Simulation summary

transition-state theory on ωB97M-V//r²SCAN+rVV10 gives the reaction InCp → In* + C5H5* (InCp = (cyclopentadienyl)indium) on amorphous HfO2 with 6.7 OH per nm² (1.19 nm² cell, gas at 10 Pa) (remark: r2SCAN+rVV10 missed its lab check on sticking probabilities; one patch of a glass that a learned potential made; with estimated vibrations) a log k (base 10, k in s⁻¹) for the surface reaction from the adsorbed state at 250 °C of 5.8.